Simulation summary

Formula  Symmetry  System  Method  Remark  Surface energy [J/m2]
Bi2MgO4(010) surface  C2/m  t_film = 6.7 Å  PBEsol+D3(BJ)  doubtful: it includes the strain energy of another functional's geometry  1.3
Ga3RhCa3Ge2(10-10) surface  P-62m  t_film = 17.8 Å  DFT (r2SCAN)  -  1.0
Co2RhSc3(101) surface  P4/mmm  t_film = 11.8 Å  MACE-MPA-0 (machine-learned potential)  -  1.9
ordered W0.5Mo0.5Ge2(110) surface  P4/mmm  t_film = 4.7 Å  HSEsol  doubtful: it includes the strain energy of another functional's geometry  2.0
Al3CoRh2(101) surface  P4/mmm  t_film = 11.1 Å  DFT (PBEsol)  -  2.7
SrPtAuSn2  P4/nmm  (100) surface, 9.4 Å film  r²SCAN+rVV10  doubtful: it includes the strain energy of another functional's geometry  1.0
AlLa2Si(010) surface  Amm2  t_film = 4.5 Å  DFT (r2SCAN)  -  1.1
Zn3Cd2Se2Te3(010) surface  Cm  t_film = 4.3 Å  hybrid DFT (HSE06)  -  0.2
RbY2TlS4  P-6m2  (11-20) surface, 6.0 Å film  HISS  doubtful: it includes the strain energy of another functional's geometry  0.7
PdLa2O2(100) surface  I4/mmm  t_film = 5.9 Å  MACE-MPA-0 (machine-learned potential)  -  0.8
WMo9  P4/mmm  (110) surface, 4.4 Å film  EAM (force field)  -  2.2
Sr2MgZnBi4  I-4m2  (100) surface, 4.5 Å film  hybrid DFT (HSE06)  doubtful: it includes the strain energy of another functional's geometry  0.4
Ir6NbTi5(001) surface  Immm  t_film = 12.2 Å  DFT (r2SCAN)  -  2.8
Al2SiTe(110) surface  I-42d  t_film = 10.5 Å  DFT (PBEsol)  -  0.7
Sr2Ni3  Immm  (100) surface, 8.4 Å film  DFT (LDA)  doubtful: it includes the strain energy of another functional's geometry  1.1
NiYGe3(100) surface  Cmmm  t_film = 8.1 Å  DFT (PBEsol)  -  1.3